Within r2SCAN, La3Ag3Ga6AlIn2 [F222, #22] is found to have a volumetric mass density of 7.327 g/cm3, a mean nearest-neighbor separation of 2.714 Å, an a-axis length of 6.180 Å, a unit cell dimension b of 11.19 Å, a c of 18.55 Å and an average nearest-neighbor distance around Al (CN = 4) of 2.617 Å.
Ge2BiSbTe6 [Cm] was studied in PBEsol, where its volumetric mass density equals 7.010 g/cm3, its mean nearest-neighbor separation equals 2.963 Å, its a-axis length equals 23.33 Å, its unit cell dimension b equals 4.158 Å, its c equals 6.064 Å and its conventional unit cell angle β equals 90.20 °.